Na2CO3 (C2/m) by PBEsol -> ΔH_f -1.78 eV/atom; vs lab value: formation enthalpy -1130.7 kJ/mol (298.15 K)
Ba4ZrTiSn2O12 (I4/mmm) by PBE (remark: doubtful: it includes the strain energy of another functional's geometry) -> ΔH_f -2.61 eV/atom